- BaAuSn4 (No. 63): r2SCAN computed electronic band gap Eg with SOC included 0.00 eV
- SrZnAsBr (No. 166): r²SCAN+rVV10 electric field gradient Vzz at Sr -0.33 ×10²¹ V/m², Sr-site field-gradient asymmetry parameter 0.00, size of the Sr NMR quadrupolar coupling CQ 2.42 MHz, highest nuclear quadrupole resonance frequency of strontium 0.403 MHz, electric field gradient Vzz at Zn -0.133 ×10²¹ V/m², Zn-site field-gradient asymmetry parameter 0.00